First-principles data

Mo3W3Si2 [R32], +1% biaxial strain in the (0001) plane by HSE => theoretical E_g 0.00 eV
SrPbCl6 [R-3, #148] by optPBE-vdW => wavenumber of the lowest-lying optical phonon at the Brillouin zone centre (negative if imaginary) 38.51 cm-1
Ge2Si [I4/mmm] by GGA-PBEsol => single-crystal elastic constant C44 -4.24 GPa
Ca2PtAu [Amm2, #38], uniaxial strain ε = +2.4% along [100] by r²SCAN (remark: doubtful) => energy relative to the unstrained structure 2.289 meV atom⁻¹
Ni4In3Sn2Sb [P3m1, #156] by r²SCAN => theoretical E_g 0.00 eV
Mg5HgS4Se2 [P3m1, #156], biaxial ε_∥ = -3%, (11-20) plane by GGA-PBEsol => theoretical E_g (direct) 1.105 eV
Ga5N2PSb2 [R3m, #160], under 5 GPa by GGA-PBEsol => density of electronic states g(E) within roughly 0.2 eV on either side of the Fermi level 0.272 states/eV per atom
La2Ru3CoPb4 [P-4m2, #115] by HSE12s => volume 23.1 Å³/atom